CuRhZrSi2 (I-4m2), (100) slab, t_film = 7.5 Å
functional: BLYP
remark: doubtful: it includes the strain energy of another functional's geometry
surface energy per unit area: 1.43 J/m^2

Co6Sc2B (Fm-3m), neutral Co_Sc defect, 36-atom supercell, referenced to the pure elements
functional: r2SCAN+rVV10
remark: doubtful: the cells may be in different spin or electronic states, so their differences needn't come from the stated change
ΔEf: -1.06 eV

RhAgF4 (Cmmm), Pd_Rh defect, 12.5% Pd doping
functional: r2SCAN+rVV10
net magnetic moment of the simulation cell (spin only): 1 μB
max. atomic spin moment ms: 0.813 μB

In2Ni2Sr, (001)-oriented film, film thickness ~10 Å, plane indexed on the ordered lattice, Sn replacing the outermost In atoms
functional: HSE06
remark: doubtful
N(E) within ~0.2 eV of EF: 0.501 states/eV per atom

SnInAg2Ba (Imm2), (010) slab, t_film = 9.6 Å
functional: r²SCAN
surface energy per unit area: 0.71 J/m^2

Al4Co8Sc3Zr (Pm-3m)
functional: GGA-PBEsol
remark: doubtful
magnetic moment per atom: 0.08 μB/atom

BiSc2SbTe6 (Cm), neutral Sc_i defect, 30-atom simulation cell
functional: r2SCAN+D3(BJ)
max. displacement of host atoms: 0.169 angstrom

BaMo6Te8 (R-3), neutral C interstitial, 30-atom cell
functional: r²SCAN
max. displacement of host atoms: 0.846 angstrom

Ge2SbAsF10 (P1)
functional: rev-vdW-DF2
remark: doubtful: the cell and its end members may not have kept one structure
GeSbF5–GeAsF5 mixing energy (P1 endmembers as reference): 3.716 meV/atom

In2K3Br5 (I4/mmm), neutral V_K defect (site 1 of 2), 30-atom simulation cell
functional: r²SCAN
mean outward NN displacement Δr around the defect: 0.024 angstrom
max. displacement of host atoms: 0.296 angstrom

Al4PtRh3 (P4/mmm), (110) slab, t_film = 10.4 Å
functional: r2SCAN+SOC
remark: doubtful: it includes the strain energy of another functional's geometry
surface energy per unit area: 1.83 J/m^2

Cd2Cs2OSe2 (C2/m)
functional: HSE06
formation energy per atom: -1.10 eV per atom

Ni4Pd2Pt (R3m)
functional: r²SCAN
unit cell dimension a: 2.667 angstrom
c lattice constant: 43.92 angstrom
volumetric mass density: 11.84 g/cm3
nearest-neighbor distance averaged over all atoms: 2.563 angstrom
separation of the closest pair of atoms: 2.434 angstrom

Nb4BSi (P4/mcc), V substituting for Nb, 1 in 16
functional: r2SCAN+SOC
remark: doubtful: the cells may differ in a second way, such as a distortion that only some of them made, so their differences needn't come from the stated change
substitutional energy: 0.30 eV

EuFCl (P4/nmm), (100) slab, t_film = 10.1 Å
functional: HSEsol
calculated band gap: 2.32 eV

SnRhZrLi (F-43m), neutral V_Sn defect, 32-atom supercell, referenced to the pure elements
functional: rev-vdW-DF2
remark: doubtful: it includes the strain energy of another functional's geometry
ΔEf: 4.41 eV

CoLiNa2H6 (Fm-3m)
functional: LDA
me*: 0.83 m_0

GaRhSr (P4/nmm), (101) slab, t_film = 15.0 Å
functional: LDA
N(E) within ~0.2 eV of EF: 0.601 states/eV per atom

GaIn2Se3 (C2/m), Cd_In defect (next to 1 In and 3 Se), site fraction 1/12
functional: r2SCAN+D3(BJ)
substitutional energy: 1.00 eV

PbTe2 (Pnnm), (001) slab, t_film = 11.8 Å
functional: PET-OMat-S (machine-learned potential)
surface energy per unit area: 0.23 J/m^2

LaCaN4 (C2), Na_Ca defect, site fraction 1/4
functional: r²SCAN
N(E) within ~0.4 eV of EF: 0.459 states/eV per atom

Ti3Ni2Si4 (C2/m), (001) surface, 20.4 Å film
functional: r2SCAN+rVV10
N(E) within ~0.2 eV of EF: 0.492 states/eV per atom

IrLaSbO6 (P312)
functional: r²SCAN
N(E) within ~0.4 eV of EF: 0.396 states/eV per atom
spin polarization near the Fermi level: -70.52 %
max. atomic spin moment ms: 0.539 μB

Co2Y7Te2 (Imm2)
functional: r²SCAN
N(E) within ~0.4 eV of EF: 0.853 states/eV per atom

CoPt2Cu2 (R-3m), (10-11) surface, 4.6 Å film
functional: r²SCAN
surface energy per unit area: 1.89 J/m^2

MoTa7 (I4/mmm), (100) slab, t_film = 9.2 Å
functional: HSE06
work function φ: 4.89 eV

bismuth germanate (I-43d), Ag_Ge defect, site fraction 1/6
functional: r²SCAN
net magnetic moment of the simulation cell (spin only): 1 μB
max. atomic spin moment ms: 0.086 μB

Al3MnY3Ge2 (P-62m)
functional: HSE06
remark: not the ground state
N(E) within ~0.2 eV of EF: 0.349 states/eV per atom
spin polarization near the Fermi level: 9.35 %
max. atomic spin moment ms: 3.747 μB

NbAgCs2S4 (Fddd), (010) slab, t_film = 14.1 Å
functional: HISS+SOC
electron affinity χ: 2.44 eV

SnHgCs2Te4 (I-42m)
functional: SG4
me*: 0.36 m_0

Cd2Zn3Se2Te3 (Cm), (010) surface, 4.3 Å film
functional: GGA-PBEsol
electron affinity χ: 3.34 eV

PtHf4Se6Te4 (P3m1), neutral V_Se defect (site 2 of 6), 45-atom simulation cell
functional: MS-B86bl
N(E) within ~0.4 eV of EF: 0.282 states/eV per atom